Computed values

According to MACE-MPA-0 (machine-learned potential), intermetallic Zr₆OsNi in I4/mmm has a formation energy of -0.2 eV per atom. According to MACE-MPA-0 (machine-learned potential), intermetallic TaWIr₆ in P6̄m2 has a formation energy of -0.5 eV per atom. According to r2SCAN meta-GGA, Sr₃ZrFeRuO₉ in P3m1 has a formation energy of -2.6 eV per atom. According to r2SCAN+SOC, intermetallic HfPt₂Al in Fm3̄m has a formation energy of -1.0 eV per atom. According to HSE06 hybrid DFT, intermetallic AgAuNiIn in P3m1 has a formation energy of 0.1 eV per atom. At the MS0 level, Zr₃As₄ (zirconium arsenide) in I4̄3d (remark: doubtful: it includes the strain energy of another functional's geometry) shows a formation energy of -1.0 eV per atom. According to rVV10, C₂₄H₁₅F₆O₈SbS₈ in P1̄ has a formation energy of -0.5 eV per atom. According to DFT (PBEsol), SrCuZnAs₂ (strontium copper zinc arsenide) in C2 has a formation energy of -0.5 eV per atom. At the PBE+U level, intermetallic Gd₃Cu₃Ga₈ in Immm shows a formation energy of -0.5 eV per atom. At the DFT-LDA level, AlSH in P1 (remark: doubtful: it includes the strain energy of another functional's geometry) shows a formation energy of -0.6 eV per atom. At the DFT (PBEsol) level, Ba2MnO4 in I4/mmm shows a formation energy of -2.5 eV per atom. At the r2SCAN+D3(BJ) level, C34H24S2 in C2/c shows a formation energy of 0.0 eV per atom. According to DFT (PBEsol), intermetallic Mo₂Co₅Ir in Amm2 has a formation energy of -0.1 eV per atom. At the r2SCAN meta-GGA level, WTi₄C₅ (tungsten titanium carbide) in R3m shows a formation energy of -0.3 eV per atom. At the rVV10 level, Na2PbSiSe4 in I-42m shows a formation energy of -0.7 eV per atom. According to HSE06 hybrid DFT, intermetallic Cu₈In₃Sn in R3m has a formation energy of 0.0 eV per atom. According to MACE-MPA-0 (machine-learned potential), Sc4PtNi2Sn in R-3m has a formation energy of -0.7 eV per atom. According to r2SCAN meta-GGA, ordered RbZn₁.₅Cd₂.₅PAs₂ in Fmm2 has a formation energy of -0.3 eV per atom. According to r2SCAN meta-GGA, WMoN2 in P-6m2 has a formation energy of -0.3 eV per atom. At the DFT (PBEsol) level, NbAgGe₂ (niobium silver germanide) in P4/nmm shows a formation energy of -0.2 eV per atom. At the DFT-LDA level, intermetallic Mn₃Fe₃Pt₂Ni₂ in P4mm (remark: doubtful: it includes the strain energy of another functional's geometry) shows a formation energy of 0.1 eV per atom. At the r2SCAN+D3(BJ) level, ordered Ge₀.₅Sn₀.₅SSe in Cm shows a formation energy of -0.4 eV per atom. According to DFT (PBEsol), intermetallic V₂Pt₃ in Immm has a formation energy of -0.6 eV per atom. According to r2SCAN+rVV10, Ga₂AsPO₆ in R3m (remark: doubtful: it includes the strain energy of another functional's geometry) has a formation energy of -1.8 eV per atom. At the r2SCAN meta-GGA level, WTi₂Ge₃ (tungsten titanium germanide) in Amm2 shows a formation energy of -0.2 eV per atom. At the SevenNet-0 (machine-learned potential) level, NaUF6 in R-3 shows a formation energy of -3.3 eV per atom. At the PBEsol+D3(BJ) level, Sr₃SnH₂ (strontium tin hydride) in Cmcm (remark: doubtful: it includes the strain energy of another functional's geometry) shows a formation energy of -0.7 eV per atom. At the DFT (PBEsol) level, NbV4Pd5 in P4/mmm shows a formation energy of -0.2 eV per atom. At the PBEsol+D3(BJ) level, BeZnSiGeAs₄ in C2 (C2 order) (remark: doubtful: it includes the strain energy of another functional's geometry) shows a formation energy of -0.1 eV per atom. According to rMS-RPBEl, SrTaNiAs2 in I-4m2 (remark: doubtful: it includes the strain energy of another functional's geometry) has a formation energy of -0.6 eV per atom. At the HSE06 hybrid DFT level, ordered In₀.₄Al₀.₆As₀.₈Sb₀.₂ in I4̄m2 shows a formation energy of -0.4 eV per atom. At the MACE-MPA-0 (machine-learned potential) level, SnTe₂ (tin telluride) in I4/mcm shows a formation energy of -0.1 eV per atom.